Computed values

| Crystal | Method | Result |
|---|---|---|
| K2PtS2(011)/selenium(10-10) heterojunction | r2SCAN+rVV10 with HSE06 band edges | valence-band offset (K2PtS2 minus Se) 0.587 eV; conduction-band offset (K2PtS2 minus Se) 1.42 eV |
| LaAsTe(101)/potassium chloride (100) heterojunction | r2SCAN+rVV10 with HSE06 band edges | valence-band offset (LaAsTe minus KCl) 3.77 eV; conduction-band offset (LaAsTe minus KCl) -2.37 eV |
| magnesium fluoride (100)/RbO(011) heterojunction | r2SCAN+rVV10 with HSE06 band edges | valence-band offset (MgF2 minus RbO) -7.88 eV; conduction-band offset (MgF2 minus RbO) -1.75 eV |
| I4/mmm RbAgO(100) on F-43m ZnSe(110) | r2SCAN+rVV10 with HSE06 band edges | valence-band offset (RbAgO minus ZnSe) -0.274 eV; conduction-band offset (RbAgO minus ZnSe) 0.265 eV |